First-principles data

Within DFT (PBEsol), Al replacing In (4-fold site) in Au-Cu-In-Sn compound Au2CuIn2Sn (space group P-4m2, #115) (1 out of 8) is found to have a ΔE_sub of -0.4 eV. Te replacing Se (site 4 of 5) in Mo3VS3Se5 (space group P3m1, #156) (1 out of 15) was studied in rVV10, where its ΔE_sub equals 0.8 eV. Within PET-OMat-S+D3(BJ) (machine-learned potential), Re replacing Se (site 1 of 3) in hafnium triselenide (space group P21/m, #11) (1 out of 24) is found to have a ΔE_sub of 2.1 eV. A substitutional P atom (site 1 of 2) in carbon (space group R-3m, #166) (1 out of 64) was studied in HSE06 hybrid DFT (remark: doubtful: it includes the strain energy of another functional's geometry), where its ΔE_sub equals 3.3 eV. Ge replacing P (site 2 of 2) in Cu3P2O8 (space group R3, #146) (1 out of 4) was studied in r2SCAN meta-GGA (remark: not the ground state), where its ΔE_sub equals 3.6 eV. Within r2SCAN meta-GGA, S substituting for N (site 1 of 3) in YScN2 (space group C2) (1 in 24) is found to have a ΔE_sub of 0.1 eV. Al replacing Zn (site 1 of 2) in Mg2Hg3Zn2Te7 (magnesium mercury zinc telluride) (space group P1, #1) (1 out of 4) was studied in DFT (PBEsol), where its ΔE_sub equals 0.7 eV. Al replacing Si (site 2 of 4) in Sn2GeSi2 (space group P1, #1) (1 out of 12) was studied in r2SCAN meta-GGA (remark: doubtful), where its ΔE_sub equals 0.3 eV. Within r2SCAN+SOC, Y replacing Ag in L12 Pt3Ag (1 out of 8) is found to have a ΔE_sub of -3.9 eV. Pt replacing Co (site 1 of 3) in Co-Ni compound Co5Ni3 (space group Cmmm, #65) (1 out of 20) was studied in r2SCAN meta-GGA, where its ΔE_sub equals -0.2 eV. Te replacing S in AgHgSBr (space group Pmma, #51) (1 out of 8) was studied in PET-OMAD-S (machine-learned potential), where its ΔE_sub equals 0.3 eV. N replacing O in barium ytterbium niobate (space group Fm-3m, #225) (1 out of 18) was studied in r2SCAN meta-GGA, where its ΔE_sub equals 5.6 eV. Zn substituting for Pd in NbRh2Pd (space group P4/mmm) (1 in 8) was studied in optPBE-vdW, where its ΔE_sub equals -0.1 eV. Within r2SCAN+D3(BJ), Al replacing In (site 4 of 5) in In7GaP6Sb2 (space group Cm, #8) (1 out of 14) is found to have a ΔE_sub of -0.5 eV. Within r2SCAN meta-GGA, Al substituting for Ga (site 1 of 3) in Ba2Pd3Ga4Sn (space group C222) (1 in 12) is found to have a ΔE_sub of 0.0 eV. Ti replacing Y (site 1 of 2) in Y3Sc4N7 (yttrium scandium nitride) (space group R-3m, #166) (1 out of 9) was studied in r2SCAN meta-GGA, where its ΔE_sub equals 0.1 eV.